Relaxed structures from a DFT study of Pd on Hf's site in HfZrO4 (P21)

They can include metastable forms and reference structures, such as a clean host or a free molecule. Learned potentials proposed many of the starting structures, and made any amorphous part.

A periodic cell (Hf31O128PdZr32, charge -1, atomic moments summing to 0.9 μB), relaxed in r2SCAN:
192
Lattice="10.1016 -10.1551 -0.0009 -10.1016 -10.1551 0.0009 -10.097 0 -10.5312" pbc="T T T"
Hf -13.957 -15.254 -10.36
Hf -8.933 -15.2 -10.357
Hf -3.875 -10.152 -10.352
Hf -13.986 -10.143 -10.366
Hf -8.924 -10.136 -10.359
Hf -13.972 -5.071 -10.367
Hf -8.915 -5.049 -10.344
Pd -18.882 -10.37 -10.246
O -7.905 -17.008 -9.826
O -12.95 -11.939 -9.828
O -7.897 -11.941 -9.834
O -2.828 -11.949 -9.833
O -12.95 -6.871 -9.833
O -7.911 -6.892 -9.846
O -2.845 -6.882 -9.825
O -7.883 -2.153 -9.809
O -5.24 -13.958 -9.34
O -10.295 -13.921 -9.326
O -15.344 -8.878 -9.322
O -10.299 -8.866 -9.337
O -5.259 -8.88 -9.334
O -10.319 -3.785 -9.307
O -5.226 -3.824 -9.328
O -0.127 -11.385 -9.154
O -0.372 -8.761 -9.17
O -5.235 -16.499 -9.127
O -10.266 -16.435 -9.133
O -15.347 -11.426 -9.144
O -10.279 -11.399 -9.13
O -5.232 -11.428 -9.127
O -5.229 -6.352 -9.12
O -10.288 -6.331 -9.134
O -7.957 -19.623 -8.616
O -12.986 -14.519 -8.604
O -7.938 -14.499 -8.605
O -2.903 -14.535 -8.603
O -2.949 -9.484 -8.572
O -12.996 -9.441 -8.613
O -7.945 -9.445 -8.605
O -7.983 -4.471 -8.546
Zr -8.963 -17.769 -8.098
Zr -13.967 -12.683 -8.065
Zr -8.916 -12.666 -8.064
Zr -3.852 -12.68 -8.067
Zr -13.971 -7.598 -8.066
Zr -8.914 -7.59 -8.07
Zr -3.857 -7.614 -8.063
Zr -8.906 -2.55 -8.033
Zr -11.279 -15.209 -7.725
Zr -6.241 -15.23 -7.737
Zr -16.326 -10.145 -7.734
Zr -11.288 -10.134 -7.737
Zr -6.227 -10.138 -7.734
Zr -1.167 -10.098 -7.734
Zr -11.286 -5.057 -7.734
Zr -6.225 -5.082 -7.723
O -7.218 -17.075 -7.196
O -12.257 -11.984 -7.188
O -7.205 -11.975 -7.186
O -2.129 -11.995 -7.211
O -12.257 -6.902 -7.195
O -7.194 -6.925 -7.189
O -2.161 -6.891 -7.178
O -7.195 -1.831 -7.186
O -4.873 -13.955 -6.677
O -9.915 -13.945 -6.662
O -14.966 -8.876 -6.669
O -9.921 -8.872 -6.691
O -4.873 -8.875 -6.659
O -4.863 -3.799 -6.664
O 0.209 -8.87 -6.617
O -9.919 -3.805 -6.649
O -9.91 -16.484 -6.465
O -4.857 -16.493 -6.466
O -14.948 -11.411 -6.468
O -9.906 -11.409 -6.469
O -4.844 -11.414 -6.468
O 0.2 -11.407 -6.469
O -9.904 -6.335 -6.467
O -4.855 -6.338 -6.452
O -7.251 -14.488 -5.962
O -2.204 -14.48 -5.968
O -12.306 -9.406 -5.974
O -7.248 -9.41 -5.964
O -2.202 -9.392 -5.963
O 2.856 -9.417 -5.979
O -7.245 -4.329 -5.952
O -2.197 -4.323 -5.954
Hf -6.232 -17.763 -5.448
Hf -11.269 -12.677 -5.428
Hf -6.216 -12.685 -5.438
Hf -1.17 -12.679 -5.441
Hf -11.274 -7.604 -5.441
Hf -6.225 -7.611 -5.424
Hf -1.171 -7.598 -5.427
Hf -6.215 -2.532 -5.431
Hf -8.927 -15.219 -5.09
Hf -3.877 -15.225 -5.099
Hf -13.977 -10.14 -5.09
Hf -8.927 -10.143 -5.105
Hf -3.883 -10.138 -5.094
Hf 1.171 -10.137 -5.094
Hf -8.927 -5.071 -5.087
Hf -3.872 -5.07 -5.087
O -2.85 -17.023 -4.572
O -7.894 -11.947 -4.566
O -2.844 -11.935 -4.575
O 2.208 -11.946 -4.567
O -7.9 -6.862 -4.574
O -2.852 -6.869 -4.554
O 2.198 -6.868 -4.569
O -2.845 -1.787 -4.561
O -5.243 -13.953 -4.073
O -0.192 -13.943 -4.063
O -10.289 -8.872 -4.115
O -5.251 -8.874 -4.057
O 4.848 -8.877 -4.074
O -5.238 -3.797 -4.06
O -0.191 -3.786 -4.056
O -0.204 -8.867 -4.048
O -5.226 -16.498 -3.867
O -0.191 -16.485 -3.862
O -10.281 -11.405 -3.867
O -5.232 -11.414 -3.87
O -0.178 -11.405 -3.865
O 4.879 -11.417 -3.86
O -5.229 -6.336 -3.85
O -0.184 -6.326 -3.858
O -2.888 -14.511 -3.354
O -2.891 -19.584 -3.348
O -7.947 -14.523 -3.335
O 2.156 -14.519 -3.334
O -7.961 -9.451 -3.341
O -2.9 -9.44 -3.338
O 2.155 -9.441 -3.346
O -2.887 -4.359 -3.337
Zr -3.861 -17.755 -2.792
Zr -8.909 -12.653 -2.793
Zr -3.862 -12.673 -2.811
Zr 1.185 -12.671 -2.8
Zr -8.938 -7.6 -2.789
Zr -3.877 -7.604 -2.784
Zr 1.18 -7.594 -2.798
Zr -3.849 -2.521 -2.788
Zr -6.235 -15.232 -2.476
Zr -1.186 -15.209 -2.456
Zr -6.266 -10.158 -2.45
Zr -11.269 -10.113 -2.466
Zr -1.185 -10.13 -2.467
Zr 3.87 -10.139 -2.472
Zr -6.236 -5.07 -2.457
Zr -1.175 -5.043 -2.449
O -2.191 -17.009 -1.91
O -7.169 -12.032 -1.928
O -2.148 -11.977 -1.931
O 2.897 -11.98 -1.924
O -7.213 -6.913 -1.919
O -2.16 -6.889 -1.92
O 2.903 -6.931 -1.941
O -2.121 -1.83 -1.919
O -10.066 -8.755 -1.521
O -4.849 -13.972 -1.416
O 0.18 -13.928 -1.399
O -4.897 -8.885 -1.398
O 0.177 -8.862 -1.4
O 5.225 -8.882 -1.409
O -4.864 -3.804 -1.406
O 0.199 -3.772 -1.385
O -4.86 -16.502 -1.196
O 0.198 -16.45 -1.194
O -9.848 -11.357 -1.212
O -4.821 -11.422 -1.217
O 0.197 -11.396 -1.201
O 5.254 -11.421 -1.199
O -4.867 -6.348 -1.187
O 0.202 -6.316 -1.195
O -2.201 -14.467 -0.691
O 2.851 -14.48 -0.699
O -7.248 -9.458 -0.689
O -2.213 -9.397 -0.704
O 2.848 -9.415 -0.705
O 7.874 -9.409 -0.691
O 2.893 -4.419 -0.693
O -2.193 -4.318 -0.693
Hf -1.148 -17.788 -0.168
Hf -6.171 -12.738 -0.196
Hf -1.174 -12.67 -0.171
Hf 3.88 -12.688 -0.169
Hf -6.265 -7.633 -0.159
Hf -1.171 -7.593 -0.171
Hf 3.875 -7.611 -0.173
Hf -1.131 -2.486 -0.17

A periodic cell (Hf31O128PdZr32, charge +1, atomic moments summing to 0.9 μB), relaxed in r2SCAN with forces of up to 0.10 eV/Å left:
192
Lattice="10.1016 -10.1551 -0.0009 -10.1016 -10.1551 0.0009 -10.097 0 -10.5312" pbc="T T T"
Hf -13.959 -15.257 -10.362
Hf -8.936 -15.215 -10.352
Hf -13.994 -10.155 -10.358
Hf -8.931 -10.144 -10.358
Hf -3.883 -10.142 -10.365
Hf -13.969 -5.059 -10.361
Hf -8.93 -5.062 -10.355
Pd -18.997 -10.378 -10.095
O -7.897 -17.003 -9.806
O -12.953 -11.934 -9.826
O -7.902 -11.95 -9.828
O -2.828 -11.931 -9.812
O -12.962 -6.87 -9.829
O -7.91 -6.868 -9.838
O -2.849 -6.881 -9.833
O -7.905 -1.939 -9.843
O -10.231 -19.053 -9.417
O -10.305 -13.958 -9.321
O -5.245 -13.954 -9.33
O -15.41 -8.895 -9.338
O -10.315 -8.876 -9.345
O -5.247 -8.881 -9.333
O -10.302 -3.784 -9.304
O -5.229 -3.822 -9.332
O -10.297 -16.519 -9.123
O -5.236 -16.493 -9.132
O -15.345 -11.437 -9.135
O -10.285 -11.416 -9.12
O -5.23 -11.422 -9.12
O -0.133 -11.423 -9.082
O -10.292 -6.331 -9.134
O -5.235 -6.348 -9.123
O -12.993 -14.529 -8.602
O -7.949 -14.512 -8.598
O -2.896 -14.518 -8.61
O -13.027 -9.444 -8.611
O -7.947 -9.441 -8.608
O -2.877 -9.428 -8.612
O -7.94 -4.382 -8.596
O -7.985 -19.698 -8.534
Zr -8.931 -17.767 -8.078
Zr -13.959 -12.698 -8.061
Zr -8.923 -12.678 -8.059
Zr -3.869 -12.682 -8.06
Zr -13.969 -7.601 -8.057
Zr -8.925 -7.601 -8.07
Zr -3.867 -7.599 -8.069
Zr -8.891 -2.581 -7.979
Zr -11.284 -15.223 -7.726
Zr -6.245 -15.219 -7.73
Zr -16.293 -10.171 -7.701
Zr -11.299 -10.142 -7.737
Zr -6.239 -10.14 -7.736
Zr -1.207 -10.131 -7.706
Zr -11.293 -5.065 -7.734
Zr -6.219 -5.079 -7.722
O -7.213 -17.079 -7.201
O -12.259 -11.991 -7.183
O -7.216 -11.978 -7.18
O -2.137 -11.975 -7.196
O -12.271 -6.901 -7.199
O -7.21 -6.911 -7.191
O -2.163 -6.903 -7.177
O -7.185 -1.849 -7.179
O -9.921 -13.954 -6.66
O -4.875 -13.96 -6.675
O -14.967 -8.879 -6.662
O -9.93 -8.883 -6.704
O -4.872 -8.883 -6.675
O 0.155 -8.872 -6.684
O -4.866 -3.805 -6.658
O -9.926 -3.817 -6.645
O -9.901 -16.494 -6.469
O -4.866 -16.495 -6.47
O -14.951 -11.419 -6.459
O -4.853 -11.421 -6.465
O -9.91 -6.341 -6.469
O -4.858 -6.34 -6.456
O -9.915 -11.414 -6.448
O 0.2 -11.423 -6.44
O -7.257 -14.493 -5.965
O -2.209 -14.478 -5.972
O -12.315 -9.407 -5.981
O -7.255 -9.408 -5.95
O -2.207 -9.407 -5.957
O 2.841 -9.409 -5.982
O -7.262 -4.326 -5.965
O -2.2 -4.336 -5.955
Hf -6.231 -17.764 -5.435
Hf -11.276 -12.692 -5.421
Hf -6.227 -12.7 -5.444
Hf -1.176 -12.688 -5.418
Hf -11.282 -7.61 -5.445
Hf -6.229 -7.609 -5.436
Hf -1.178 -7.597 -5.43
Hf -6.215 -2.544 -5.414
Hf -8.938 -15.223 -5.092
Hf -3.88 -15.231 -5.101
Hf -8.933 -10.156 -5.105
Hf -13.976 -10.144 -5.084
Hf -3.885 -10.142 -5.103
Hf 1.171 -10.147 -5.088
Hf -8.93 -5.079 -5.086
Hf -3.873 -5.082 -5.083
O -2.86 -17.027 -4.576
O -2.85 -11.939 -4.569
O 2.207 -11.943 -4.562
O -7.899 -6.863 -4.572
O 2.197 -6.866 -4.567
O -7.877 -11.937 -4.543
O -2.864 -6.886 -4.548
O -2.837 -1.78 -4.55
O -5.247 -13.956 -4.07
O -0.191 -13.946 -4.058
O -10.275 -8.881 -4.147
O -5.256 -8.888 -4.076
O -0.206 -8.873 -4.071
O 4.841 -8.882 -4.072
O -5.245 -3.81 -4.053
O -0.193 -3.792 -4.054
O -5.237 -16.496 -3.866
O -0.208 -16.483 -3.871
O -5.226 -11.425 -3.871
O -0.183 -11.411 -3.852
O 4.877 -11.422 -3.855
O -0.19 -6.335 -3.864
O -10.258 -11.415 -3.826
O -5.238 -6.351 -3.844
O -2.896 -19.571 -3.357
O -2.89 -14.509 -3.357
O -7.948 -14.512 -3.34
O 2.152 -14.53 -3.331
O -2.921 -9.453 -3.328
O -7.949 -9.441 -3.286
O 2.15 -9.444 -3.344
O -2.892 -4.363 -3.338
Zr -3.876 -17.75 -2.795
Zr -8.903 -12.672 -2.777
Zr -3.848 -12.692 -2.804
Zr 1.182 -12.672 -2.791
Zr -8.953 -7.579 -2.807
Zr -3.885 -7.623 -2.783
Zr 1.176 -7.603 -2.799
Zr -3.857 -2.526 -2.787
Zr -6.242 -15.233 -2.475
Zr -1.186 -15.2 -2.457
Zr -6.24 -10.199 -2.53
Zr -11.291 -10.118 -2.478
Zr -1.191 -10.137 -2.468
Zr 3.861 -10.144 -2.468
Zr -6.243 -5.072 -2.461
Zr -1.181 -5.051 -2.466
O -2.203 -16.991 -1.912
O -7.186 -11.995 -1.911
O -2.155 -11.977 -1.92
O 2.895 -11.987 -1.918
O -7.222 -6.945 -1.886
O -2.173 -6.893 -1.924
O 2.883 -6.911 -1.929
O -2.124 -1.844 -1.914
O -10.102 -8.736 -1.59
O -4.866 -13.967 -1.413
O 0.182 -13.931 -1.391
O -5.021 -8.896 -1.39
O 0.156 -8.866 -1.407
O 5.213 -8.879 -1.411
O -4.873 -3.807 -1.401
O 0.182 -3.765 -1.391
O -4.876 -16.496 -1.194
O 0.193 -16.449 -1.197
O -4.845 -11.424 -1.21
O 0.186 -11.399 -1.194
O 5.255 -11.422 -1.194
O -4.855 -6.34 -1.188
O 0.188 -6.317 -1.202
O -9.901 -11.324 -1.101
O -2.21 -14.461 -0.697
O 2.848 -14.499 -0.69
O -2.255 -9.381 -0.717
O 2.835 -9.411 -0.703
O 7.855 -9.393 -0.714
O 2.854 -4.352 -0.703
O -2.197 -4.327 -0.694
O -7.478 -9.454 -0.596
Hf -1.167 -17.782 -0.217
Hf -6.167 -12.735 -0.192
Hf -1.174 -12.679 -0.162
Hf 3.872 -12.688 -0.167
Hf -1.183 -7.596 -0.175
Hf 3.865 -7.614 -0.17
Hf -1.178 -2.523 -0.164
Hf -6.22 -7.541 -0.127

A periodic cell (Hf15O64PdZr16, charge +2), relaxed in r2SCAN with forces of up to 0.54 eV/Å left:
96
Lattice="-0.0046 0 10.5321 10.0993 0 5.2652 -0.0023 10.1551 5.266" pbc="T T T"
O 2.09 0.599 1.956
Zr 1.179 2.552 2.401
Zr 3.897 0.003 2.815
O 2.884 3.196 3.303
O 0.178 1.265 3.937
O 5.268 1.281 3.884
O 0.202 6.433 3.854
O 0.217 3.848 3.991
O 2.855 0.726 4.546
O 2.873 5.787 4.516
Hf 3.903 2.536 5.062
Hf 1.159 0.019 5.438
Hf 6.258 0.027 5.439
Hf 1.155 5.16 5.373
O 2.197 3.315 5.908
O 2.171 8.124 5.914
O 7.181 3.287 5.978
O 4.851 6.355 6.446
O 4.845 1.279 6.457
O 4.842 3.814 6.65
O 9.515 1.412 6.682
O 7.209 5.806 7.148
O 7.154 0.669 7.221
O 2.117 0.769 7.193
O 2.128 5.731 7.174
Zr 1.262 2.657 7.567
Zr 6.198 7.606 7.696
Zr 6.198 2.547 7.754
Zr 1.199 7.58 7.783
Zr 8.92 5.12 8.047
Zr 3.866 5.088 8.059
O 2.902 3.236 8.602
O 7.937 3.265 8.595
O 2.925 8.307 8.569
O 7.967 8.265 8.579
O 5.167 1.262 9.134
O 0.175 6.284 9.117
O 5.244 6.347 9.105
O 0.212 3.666 9.224
O 5.24 3.806 9.315
O 5.28 8.901 9.292
O 0.187 8.852 9.35
O 2.837 5.848 9.794
O 7.935 5.831 9.82
O 2.838 0.65 9.854
O 7.869 0.75 9.856
Hf 8.93 2.577 10.332
Hf 3.89 7.628 10.339
Hf 8.978 7.681 10.349
Hf 3.851 2.543 10.362
Hf 6.149 0.014 10.678
Hf 1.172 5.064 10.672
Hf 6.247 5.082 10.662
O 0.403 1.449 10.827
O 7.243 3.271 11.219
O 2.234 8.415 11.217
O 7.303 8.404 11.211
O 2.256 3.363 11.262
O 4.792 1.285 11.75
O 4.866 6.363 11.698
O 9.887 6.412 11.729
O 9.904 3.865 11.827
O 9.847 1.308 11.883
O 4.868 3.823 11.897
O 4.893 8.912 11.878
O 9.994 8.955 11.918
O 2.154 5.823 12.406
O 7.202 5.797 12.42
O 7.094 0.695 12.45
Zr 6.219 7.627 12.945
Zr 6.184 2.575 12.963
Zr 1.216 7.652 12.961
Zr 3.843 5.076 13.276
Zr 8.895 5.095 13.266
Zr 3.836 10.151 13.304
Zr 8.851 10.1 13.44
O 7.888 3.295 13.843
O 2.934 8.306 13.833
O 7.965 8.261 13.855
O 5.24 6.342 14.358
O 5.284 8.88 14.541
O 5.222 3.816 14.565
O 0.234 9.081 14.562
O 8.039 0.79 15.009
O 7.907 5.765 15.091
Hf 8.784 2.661 15.572
Hf 3.924 7.59 15.553
Hf 8.912 7.567 15.635
Hf 6.189 5.082 15.944
Pd 1.333 9.881 16.112
O 7.286 8.419 16.517
O 9.919 6.361 16.988
O 9.917 3.85 17.129
O 4.834 8.884 17.14
O 9.933 8.882 17.168
Zr 8.743 10.034 18.452

A periodic cell (Hf15O64PdZr16, charge +2), relaxed in HSE06 with forces of up to 0.24 eV/Å left:
96
Lattice="-0.0046 0 10.5321 10.0993 0 5.2652 -0.0023 10.1551 5.266" pbc="T T T"
Zr 1.126 2.636 2.456
O 2.856 3.258 3.31
O 0.191 1.278 3.76
O 0.174 6.386 3.845
O 5.281 1.274 3.864
O 0.195 3.838 4.019
O 2.823 0.759 4.411
O 7.901 0.744 4.545
O 2.846 5.829 4.52
Hf 3.859 2.547 5.069
Hf 6.273 0.008 5.424
Hf 1.175 5.093 5.428
Pd 1.024 9.812 5.763
O 2.093 8.18 5.934
O 7.231 3.245 5.973
O 2.203 3.299 5.951
O 9.955 1.217 6.412
O 4.86 1.251 6.418
O 4.873 6.327 6.444
O 4.867 3.783 6.681
O 7.186 0.712 7.204
O 2.215 0.754 7.243
O 2.18 5.772 7.191
O 7.23 5.806 7.156
Zr 6.232 2.533 7.719
Zr 1.167 2.569 7.716
Zr 6.265 7.59 7.7
Zr 1.213 7.526 7.815
Zr 3.885 5.053 8.043
Zr 8.912 5.104 8.041
Zr 8.871 0.022 8.107
Zr 4.037 10.124 8.122
O 7.923 3.268 8.582
O 7.948 8.301 8.6
O 2.874 8.392 8.588
O 2.863 3.241 8.676
O 0.022 1.4 8.916
O 4.981 1.254 9.135
O 5.227 6.343 9.09
O 0.158 6.353 9.139
O 5.261 3.82 9.313
O 0.19 3.853 9.317
O 5.263 8.888 9.294
O 0.174 8.903 9.385
O 7.84 0.793 9.786
O 7.911 5.789 9.793
O 2.827 5.861 9.78
Hf 8.921 2.562 10.343
Hf 3.88 7.588 10.341
Hf 3.915 2.668 10.425
Hf 8.877 7.568 10.372
Hf 6.2 0.011 10.697
O 2.622 0.79 10.675
Hf 1.166 5.1 10.695
Hf 6.241 5.09 10.691
Hf 1.199 10.149 10.7
O 7.246 3.288 11.236
O 7.235 8.349 11.24
O 2.217 3.378 11.296
O 2.263 8.407 11.272
O 9.941 1.259 11.624
O 4.864 6.348 11.717
O 4.877 1.302 11.767
O 9.91 6.325 11.757
O 4.884 3.832 11.929
O 9.899 3.807 11.915
O 4.901 8.859 11.908
O 9.85 8.791 12.032
O 2.351 0.716 12.081
O 7.223 0.746 12.438
O 7.232 5.814 12.431
O 2.185 5.872 12.436
Zr 6.259 2.563 12.995
Zr 1.216 7.625 13.033
Zr 6.265 7.597 13.004
Zr 3.925 10.079 13.173
Zr 8.911 0.026 13.312
Zr 3.847 5.087 13.312
Zr 8.915 5.08 13.327
O 7.894 3.32 13.895
O 2.853 8.444 13.931
O 7.937 8.355 13.882
O 5.201 6.351 14.357
O 5.199 3.814 14.574
O 5.258 8.886 14.554
O 0.103 8.973 14.783
O 7.876 5.857 15.068
Hf 8.95 2.508 15.573
Hf 3.901 7.595 15.592
Hf 8.912 7.616 15.652
Hf 6.236 5.038 15.945
O 7.251 8.405 16.512
O 9.91 6.354 17.007
O 9.895 3.803 17.19
O 4.849 8.875 17.173
O 9.981 8.886 17.292

A periodic cell (Hf15O64PdZr16, charge +1, net moment 1 μB), relaxed in HSE06 with forces of up to 0.16 eV/Å left:
96
Lattice="-0.0046 0 10.5321 10.0993 0 5.2652 -0.0023 10.1551 5.266" pbc="T T T"
O 2.116 0.597 1.968
Zr 1.167 2.532 2.434
O 2.871 3.229 3.309
O 0.132 1.29 3.792
O 5.224 1.271 3.832
O 0.191 6.393 3.862
O 0.193 3.833 4.036
O 2.845 0.743 4.548
O 7.87 0.763 4.532
O 2.869 5.796 4.551
Hf 3.86 2.542 5.084
Hf 6.239 0.012 5.415
Hf 1.17 5.095 5.431
O 2.19 3.298 5.952
O 7.234 3.26 5.974
O 2.18 8.239 5.951
O 9.979 1.242 6.359
O 4.862 1.258 6.445
O 4.886 6.329 6.462
O 4.869 3.793 6.69
O 7.222 0.742 7.182
O 2.177 5.785 7.198
O 7.243 5.814 7.174
O 2.178 0.735 7.255
Zr 6.224 2.534 7.727
Zr 1.15 2.582 7.71
Zr 6.257 7.61 7.728
Zr 1.214 7.568 7.811
Zr 8.881 0.022 8.089
Zr 3.88 5.066 8.057
Zr 8.931 5.095 8.057
Zr 3.901 10.133 8.086
O 2.865 3.23 8.638
O 7.905 3.292 8.599
O 2.894 8.322 8.619
O 7.958 8.333 8.613
O -0.001 1.426 8.911
O 5.068 1.259 9.116
O 5.235 6.344 9.103
O 0.181 6.367 9.148
O 5.241 3.819 9.325
O 0.185 3.865 9.318
O 5.248 8.884 9.32
O 0.187 8.904 9.365
O 7.841 0.782 9.788
O 2.856 5.812 9.818
O 7.922 5.831 9.813
O 2.599 0.687 9.942
Hf 8.916 2.566 10.34
Hf 3.891 2.628 10.39
Hf 3.884 7.594 10.367
Hf 8.929 7.629 10.358
Hf 6.201 0.011 10.704
Hf 1.172 5.088 10.715
Hf 6.253 5.086 10.692
Hf 1.18 10.152 10.703
O 7.229 3.281 11.233
O 2.199 3.305 11.255
O 2.231 8.382 11.267
O 7.279 8.389 11.26
O 9.929 1.276 11.637
O 4.778 1.254 11.715
O 4.879 6.345 11.73
O 9.915 6.38 11.764
O 4.869 3.812 11.934
O 9.891 3.836 11.924
O 4.895 8.875 11.938
O 9.977 8.894 11.997
O 7.197 0.754 12.434
O 7.232 5.821 12.439
O 2.178 5.829 12.459
Zr 6.237 2.558 13.003
Zr 1.21 7.642 13.031
Zr 6.258 7.61 12.998
Zr 3.876 10.098 13.245
Zr 8.91 0.042 13.313
Zr 3.853 5.074 13.324
Zr 8.917 5.106 13.334
O 7.873 3.34 13.884
O 2.907 8.338 13.883
O 7.955 8.352 13.872
O 5.23 6.344 14.367
O 5.208 3.812 14.589
O 5.258 8.886 14.579
O 0.194 8.999 14.719
O 7.9 5.858 15.086
Hf 8.941 2.525 15.575
Hf 3.926 7.577 15.6
Hf 8.928 7.629 15.66
Hf 6.25 5.043 15.959
Pd 1.17 9.917 16.252
O 7.253 8.398 16.516
O 9.918 6.359 17.022
O 9.905 3.794 17.202
O 4.86 8.87 17.204
O 9.952 8.895 17.266

A periodic cell (Hf15O64PdZr16), relaxed in HSE06 with forces of up to 0.12 eV/Å left:
96
Lattice="-0.0046 0 10.5321 10.0993 0 5.2652 -0.0023 10.1551 5.266" pbc="T T T"
O 2.145 0.623 1.95
Zr 1.162 2.536 2.424
O 2.868 3.225 3.309
O 0.144 1.291 3.787
O 5.227 1.273 3.853
O 0.188 6.394 3.863
O 0.189 3.836 4.043
O 2.852 0.739 4.532
O 7.862 0.753 4.541
O 2.873 5.787 4.558
Hf 3.858 2.539 5.093
Hf 1.184 0.001 5.423
Hf 6.216 0.021 5.444
Hf 1.173 5.095 5.436
O 2.182 3.294 5.948
O 2.2 8.241 5.947
O 7.229 3.267 5.973
O 9.994 1.263 6.355
O 4.849 1.276 6.474
O 4.888 6.337 6.465
O 4.864 3.808 6.691
O 2.161 0.73 7.186
O 7.233 0.755 7.183
O 2.176 5.792 7.199
O 7.236 5.807 7.183
Zr 6.212 2.546 7.736
Zr 1.155 2.557 7.717
Zr 6.255 7.608 7.734
Zr 1.211 7.587 7.794
Zr 8.902 0.024 8.062
Zr 3.874 5.063 8.077
Zr 8.925 5.1 8.069
Zr 3.911 10.144 8.074
O 2.859 3.252 8.614
O 7.903 3.293 8.604
O 2.896 8.33 8.613
O 7.963 8.321 8.614
O 5.151 1.254 9.123
O 5.234 6.342 9.113
O 0.177 6.37 9.136
O 5.211 3.795 9.337
O 0.177 3.862 9.324
O 0.184 8.902 9.345
O 5.251 8.888 9.327
O 7.868 0.763 9.792
O 2.843 5.83 9.822
O 7.914 5.829 9.825
O 2.753 0.676 9.9
Hf 8.917 2.561 10.339
Hf 3.816 2.504 10.374
Hf 3.883 7.61 10.375
Hf 8.942 7.647 10.361
Hf 6.211 0.012 10.707
Hf 1.163 5.089 10.711
Hf 6.228 5.067 10.694
O 2.186 3.307 11.249
O 7.236 3.279 11.238
O 2.205 8.361 11.248
O 7.272 8.392 11.26
O 9.921 1.273 11.631
O 4.867 6.347 11.73
O 4.838 1.264 11.753
O 9.912 6.38 11.76
O 4.865 3.805 11.947
O 9.896 3.83 11.933
O 4.868 8.891 11.959
O 9.99 8.908 11.972
O 7.215 0.753 12.438
O 7.222 5.819 12.441
O 2.166 5.818 12.464
Zr 6.221 2.556 13.002
Zr 1.197 7.642 13.023
Zr 6.236 7.625 12.993
Zr 8.911 0.032 13.314
Zr 3.853 5.065 13.319
Zr 8.907 5.103 13.333
Zr 3.802 10.139 13.359
O 7.867 3.342 13.886
O 2.906 8.305 13.873
O 7.95 8.356 13.862
O 10.07 1.429 14.166
O 5.229 6.339 14.364
O 5.202 3.812 14.598
O 5.264 8.877 14.591
O 0.222 9.002 14.694
O 7.896 5.858 15.089
Hf 8.934 2.522 15.583
Hf 3.933 7.582 15.604
Hf 8.924 7.632 15.646
Hf 6.243 5.048 15.961
Pd 1.24 9.932 16.218
O 7.256 8.386 16.519
O 9.909 6.362 17.016
O 9.896 3.806 17.211
O 4.872 8.872 17.211
O 9.942 8.895 17.247

A periodic cell (Hf15O64PdZr16, charge -1, net moment 1 μB), relaxed in HSE06 with forces of up to 0.13 eV/Å left:
96
Lattice="-0.0046 0 10.5321 10.0993 0 5.2652 -0.0023 10.1551 5.266" pbc="T T T"
O 2.152 0.678 1.893
Zr 1.135 2.537 2.426
Zr 3.876 0.007 2.792
O 2.878 3.208 3.306
O 5.227 1.272 3.848
O 0.202 1.291 3.882
O 0.206 6.392 3.874
O 0.189 3.845 4.051
O 2.868 0.718 4.54
O 7.881 0.739 4.563
O 2.909 5.724 4.568
Hf 3.85 2.54 5.085
Hf 1.174 0.023 5.429
Hf 6.217 0.01 5.443
Hf 1.189 5.103 5.455
O 2.168 3.261 5.948
O 7.229 3.257 5.979
O 2.205 8.004 5.983
O 4.834 1.274 6.47
O 4.884 6.332 6.477
O 9.736 1.392 6.624
O 4.868 3.802 6.691
O 2.152 0.715 7.193
O 7.154 0.685 7.223
O 7.233 5.805 7.192
O 2.133 5.696 7.256
Zr 6.227 2.531 7.74
Zr 1.154 2.561 7.737
Zr 6.253 7.621 7.733
Zr 1.196 7.601 7.754
Zr 8.931 0.059 8.046
Zr 3.869 5.057 8.082
Zr 8.928 5.117 8.081
O 2.876 3.227 8.612
O 7.915 3.289 8.608
O 2.889 8.335 8.603
O 7.972 8.327 8.601
O 0.027 1.408 8.996
O 5.187 1.266 9.125
O 5.24 6.348 9.113
O 0.181 6.377 9.146
O 5.218 3.799 9.342
O 0.185 3.862 9.329
O 0.189 8.916 9.31
O 5.253 8.889 9.305
O 2.848 0.663 9.841
O 7.897 0.764 9.804
O 2.868 5.818 9.838
O 7.926 5.834 9.836
Hf 3.827 2.506 10.372
Hf 8.93 2.567 10.356
Hf 3.883 7.617 10.362
Hf 8.972 7.673 10.36
Hf 6.222 0.015 10.692
Hf 1.165 5.111 10.713
Hf 6.238 5.075 10.695
O 2.174 3.292 11.236
O 7.237 3.273 11.239
O 2.193 8.355 11.234
O 7.261 8.362 11.232
O 4.855 1.265 11.746
O 9.906 1.288 11.698
O 4.869 6.345 11.73
O 9.89 6.375 11.767
O 4.869 3.8 11.947
O 9.899 3.832 11.939
O 4.864 8.88 11.931
O 9.99 8.937 11.908
O 7.217 0.731 12.449
O 2.168 5.812 12.471
O 7.212 5.794 12.457
Zr 6.234 2.55 13.007
Zr 6.25 7.63 12.984
Zr 1.19 7.662 13.004
Zr 8.932 0.045 13.331
Zr 3.853 5.056 13.32
Zr 8.91 5.102 13.343
Zr 3.832 10.147 13.342
O 7.963 8.325 13.844
O 7.883 3.319 13.89
O 2.921 8.29 13.864
O 5.243 6.335 14.368
O 5.219 3.805 14.597
O 5.278 8.884 14.567
O 0.258 8.965 14.585
O 7.91 5.838 15.105
Hf 8.942 2.522 15.63
Hf 3.929 7.567 15.599
Hf 8.925 7.647 15.626
Hf 6.243 5.047 15.969
Pd 1.32 9.93 16.083
O 7.238 8.371 16.504
O 9.912 6.399 17.025
O 9.928 3.882 17.205
O 4.857 8.88 17.192
O 9.922 8.92 17.202
